Relaxed structures from a DFT study of Co(acac)2 adsorbed on Co/Si-terminated CoSi(100) precovered with 3.8 I per nm²

They can include metastable forms and reference structures, such as a clean host or a free molecule. Learned potentials proposed many of the starting structures, and made any amorphous part.

A slab (C10Co65H14I6O4Si64, net moment 1.2 μB), relaxed in rev-vdW-DF2 with the first 64 atoms held:
163
Lattice="12.4992 0 0 0 12.4992 0 0 0 27.5" pbc="T T F"
Co 0 2.219 6
Co 6.25 2.219 6
Co 3.125 5.344 6
Co 9.374 5.344 6
Co 0 8.469 6
Co 6.25 8.469 6
Co 3.125 11.594 6
Co 9.374 11.594 6
Si 0.983 0 6.055
Si 7.232 0 6.055
Si 4.108 3.125 6.055
Si 10.357 3.125 6.055
Si 0.983 6.25 6.055
Si 7.232 6.25 6.055
Si 4.108 9.374 6.055
Si 10.357 9.374 6.055
Si 4.687 0.58 6.874
Si 10.937 0.58 6.874
Co 2.468 1.562 6.929
Co 8.718 1.562 6.929
Si 1.562 3.704 6.874
Si 7.812 3.704 6.874
Co 5.593 4.687 6.929
Co 11.842 4.687 6.929
Si 4.687 6.829 6.874
Si 10.937 6.829 6.874
Co 2.468 7.812 6.929
Co 8.718 7.812 6.929
Si 1.562 9.954 6.874
Si 7.812 9.954 6.874
Co 5.593 10.937 6.929
Co 11.842 10.937 6.929
Co 4.687 2.468 8.21
Co 10.937 2.468 8.21
Co 1.562 5.593 8.21
Co 7.812 5.593 8.21
Co 4.687 8.718 8.21
Co 10.937 8.718 8.21
Co 1.562 11.842 8.21
Co 7.812 11.842 8.21
Si 0.58 1.562 8.264
Si 6.829 1.562 8.264
Si 3.704 4.687 8.264
Si 9.954 4.687 8.264
Si 0.58 7.812 8.264
Si 6.829 7.812 8.264
Si 3.704 10.937 8.264
Si 9.954 10.937 8.264
Co 5.344 0 9.138
Co 11.594 0 9.138
Si 3.125 0.983 9.084
Si 9.374 0.983 9.084
Co 2.219 3.125 9.138
Co 8.469 3.125 9.138
Si 0 4.108 9.084
Si 6.25 4.108 9.084
Co 5.344 6.25 9.138
Co 11.594 6.25 9.138
Si 3.125 7.232 9.084
Si 9.374 7.232 9.084
Co 2.219 9.374 9.138
Co 8.469 9.374 9.138
Si 0 10.357 9.084
Si 6.25 10.357 9.084
Co 0.01 2.22 10.424
Co 6.266 2.22 10.424
Co 3.147 5.346 10.415
Co 9.388 5.342 10.425
Co 0.015 8.466 10.411
Co 6.262 8.467 10.424
Co 3.137 11.596 10.421
Co 9.385 11.588 10.42
Si 4.113 3.118 10.485
Si 10.363 3.119 10.499
Si 0.991 6.244 10.482
Si 7.239 6.244 10.488
Si 4.112 9.371 10.476
Si 10.357 9.369 10.485
Si 0.987 12.495 10.482
Si 7.23 12.491 10.49
Si 4.705 0.553 11.328
Si 10.937 0.564 11.306
Co 2.484 1.535 11.329
Co 8.734 1.527 11.311
Si 1.585 3.687 11.316
Si 7.823 3.684 11.31
Co 5.609 4.674 11.33
Co 11.871 4.658 11.338
Si 4.692 6.803 11.329
Si 10.957 6.811 11.312
Co 2.473 7.802 11.317
Co 8.741 7.778 11.337
Si 1.562 9.934 11.32
Si 7.828 9.929 11.319
Co 5.604 10.906 11.334
Co 11.845 10.913 11.3
Co 4.717 2.476 12.592
Co 10.99 2.485 12.626
Co 1.622 5.622 12.591
Co 7.87 5.609 12.61
Co 4.713 8.723 12.58
Co 10.986 8.751 12.591
Co 1.592 11.85 12.585
Co 7.833 11.851 12.596
Si 0.595 1.524 12.805
Si 6.827 1.515 12.844
Si 3.712 4.639 12.81
Si 9.972 4.656 12.807
Si 0.581 7.779 12.796
Si 6.817 7.759 12.786
Si 3.695 10.881 12.791
Si 9.946 10.902 12.845
Co 8.455 3.046 13.417
Co 11.598 6.172 13.444
Co 11.574 12.427 13.417
Si 3.226 0.911 13.537
Si 9.461 0.923 13.469
Co 2.216 3.034 13.451
Si 6.356 4.034 13.472
Si 0.136 4.058 13.529
Co 5.348 6.12 13.507
Si 3.213 7.179 13.521
Si 9.51 7.174 13.527
Co 2.216 9.254 13.492
Co 8.45 9.273 13.454
Si 0.07 10.319 13.501
Si 6.348 10.271 13.534
Co 5.317 12.396 13.475
I 11.932 5.226 15.845
I 2.341 2.065 15.863
H 5.894 2.052 15.949
I 4.609 6.531 15.919
I 8.731 8.318 15.862
I 1.353 9.65 15.876
I 5.577 11.348 15.868
H 5.532 3.689 16.605
C 5.942 2.698 16.84
C 7.349 2.772 17.353
H 7.382 4.916 17.462
O 7.908 1.627 17.56
H 5.304 2.224 17.602
C 7.95 4.003 17.638
H 1.349 12.402 17.926
H 9.351 6.251 18.138
Co 9.6 1.316 18.187
C 9.217 4.097 18.226
O 10.002 3.094 18.423
O 9.055 12.08 18.438
O 11.373 0.969 18.52
H 8.133 9.744 18.58
C 9.711 5.416 18.754
H 10.806 5.425 18.802
C 9.78 11.093 18.84
C 11.902 12.325 18.798
C 0.899 12.332 18.929
C 11.171 11.145 18.979
H 9.638 8.96 19.182
C 9.012 9.86 19.226
H 11.702 10.239 19.267
H 1.271 11.421 19.413
H 1.22 0.719 19.495
H 9.323 5.554 19.777
H 8.651 9.98 20.261

A slab (Co64I6Si64), relaxed in rev-vdW-DF2 with the first 64 atoms held:
134
Lattice="12.4992 0 0 0 12.4992 0 0 0 27.5" pbc="T T F"
Co 0 2.219 6
Co 6.25 2.219 6
Co 3.125 5.344 6
Co 9.374 5.344 6
Co 0 8.469 6
Co 6.25 8.469 6
Co 3.125 11.594 6
Co 9.374 11.594 6
Si 0.983 0 6.055
Si 7.232 0 6.055
Si 4.107 3.125 6.055
Si 10.357 3.125 6.055
Si 0.983 6.25 6.055
Si 7.232 6.25 6.055
Si 4.107 9.374 6.055
Si 10.357 9.374 6.055
Si 4.687 0.58 6.874
Si 10.937 0.58 6.874
Co 2.468 1.562 6.929
Co 8.718 1.562 6.929
Si 1.562 3.704 6.874
Si 7.812 3.704 6.874
Co 5.593 4.687 6.929
Co 11.842 4.687 6.929
Si 4.687 6.829 6.874
Si 10.937 6.829 6.874
Co 2.468 7.812 6.929
Co 8.718 7.812 6.929
Si 1.562 9.954 6.874
Si 7.812 9.954 6.874
Co 5.593 10.937 6.929
Co 11.842 10.937 6.929
Co 4.687 2.468 8.21
Co 10.937 2.468 8.21
Co 1.562 5.593 8.21
Co 7.812 5.593 8.21
Co 4.687 8.718 8.21
Co 10.937 8.718 8.21
Co 1.562 11.842 8.21
Co 7.812 11.842 8.21
Si 0.58 1.562 8.264
Si 6.829 1.562 8.264
Si 3.704 4.687 8.264
Si 9.954 4.687 8.264
Si 0.58 7.812 8.264
Si 6.829 7.812 8.264
Si 3.704 10.937 8.264
Si 9.954 10.937 8.264
Co 5.344 0 9.138
Co 11.594 0 9.138
Si 3.125 0.983 9.084
Si 9.374 0.983 9.084
Co 2.219 3.125 9.138
Co 8.469 3.125 9.138
Si 0 4.107 9.084
Si 6.25 4.107 9.084
Co 5.344 6.25 9.138
Co 11.594 6.25 9.138
Si 3.125 7.232 9.084
Si 9.374 7.232 9.084
Co 2.219 9.374 9.138
Co 8.469 9.374 9.138
Si 0 10.357 9.084
Si 6.25 10.357 9.084
Co 0.02 2.222 10.417
Co 6.267 2.218 10.417
Co 3.139 5.341 10.417
Co 9.39 5.342 10.414
Co 0.011 8.469 10.425
Co 6.262 8.461 10.419
Co 3.143 11.591 10.423
Co 9.387 11.597 10.425
Si 4.112 3.115 10.487
Si 10.366 3.122 10.482
Si 0.987 6.242 10.483
Si 7.232 6.244 10.485
Si 4.105 9.362 10.487
Si 10.364 9.371 10.488
Si 0.99 12.491 10.484
Si 7.238 12.495 10.495
Si 4.697 0.553 11.305
Si 10.958 0.563 11.32
Co 2.49 1.532 11.332
Co 8.741 1.532 11.337
Si 1.577 3.682 11.322
Si 7.829 3.682 11.315
Co 5.609 4.652 11.336
Co 11.857 4.672 11.335
Si 4.702 6.8 11.322
Si 10.946 6.817 11.326
Co 2.481 7.781 11.334
Co 8.73 7.788 11.302
Si 1.582 9.93 11.328
Si 7.814 9.94 11.303
Co 5.612 10.898 11.304
Co 11.861 10.912 11.333
Co 4.736 2.47 12.592
Co 10.985 2.503 12.583
Co 1.595 5.612 12.589
Co 7.849 5.616 12.585
Co 4.714 8.725 12.589
Co 10.974 8.762 12.609
Co 1.601 11.863 12.588
Co 7.866 11.866 12.617
Si 0.575 1.526 12.785
Si 6.838 1.538 12.804
Si 3.686 4.639 12.779
Si 9.95 4.653 12.79
Si 0.563 7.765 12.781
Si 6.827 7.772 12.838
Si 3.701 10.895 12.838
Si 9.967 10.917 12.808
Co 8.445 9.309 13.411
Co 5.338 12.417 13.403
Si 3.243 0.907 13.534
Si 9.516 0.942 13.539
Co 2.214 3.02 13.466
Co 8.466 3.045 13.454
Si 0.116 4.049 13.54
Si 6.372 4.043 13.534
Co 5.325 6.147 13.465
Co 11.559 6.168 13.488
Si 3.232 7.159 13.543
Si 9.457 7.199 13.454
Co 2.202 9.27 13.471
Si 0.123 10.305 13.546
Si 6.341 10.298 13.455
Co 11.597 12.415 13.46
I 8.685 2.048 15.857
I 2.497 2.111 15.875
I 5.607 5.189 15.869
I 11.84 5.172 15.877
I 2.478 8.318 15.879
I 11.818 11.448 15.867
